Computed values

HSE06 at r²SCAN's lattice predicts that the complex formed by an Ag-on-Zn substitution and a N-on-O substitution (Ag_Zn–N_O) in zinc oxide (charge +2, C1 but nearly Cs symmetry, local vibrational mode: the only one, mainly a stretch of O-N) (remark: its lab check passed, but had no case like this) has a harmonic frequency of 1461 cm-1. rev-vdW-DF2//r²SCAN+rVV10 predicts that the reaction O-GeF3* + H2O → O-GeF2(OH)* + HF (co-reactant's ligand exchange; following O-H* + GeF4 → O-GeF3* + HF; the grafted Ge is bonded to one O of the surface) on α-cristobalite SiO2(101) with 4.9 single silanols per nm² (1.63 nm² cell) (remark: not checked against measurements) has a reactant adsorption energy (negative if bound) of -0.73 eV, an energy of the separated products relative to the separated reactants of -0.05 eV, a reaction energy from isolated reactants to adsorbed products (before desorption) of -0.72 eV and an energy of desorption of the volatile reaction product of 0.67 eV. r2SCAN predicts that cation-anion co-doped m-Hf0.5Zr0.5O2 (P21/c), Sc on 6.25% of cation sites, Cl on 3.12% of anion sites (relaxed lattice parameters and positions (zero stress), one Hf15Zr15Sc2O62Cl2 SQS, no configurational averaging) (remark: not checked against measurements) has a mean electronic dielectric constant of 4.77. HSE06 predicts that the complex formed by a Be-on-B substitution and a N vacancy defect (Be_B–Vac_N) in c-boron nitride (charge -1, spin 1/2, about Cs symmetry, nucleus: Be with 3 N at 1.67 to 1.70 Å, part of the defect, 2.48 Å from the atom with the most spin) has a l = 1 component of the spin population in the atom's PAW sphere of -0.001 electrons.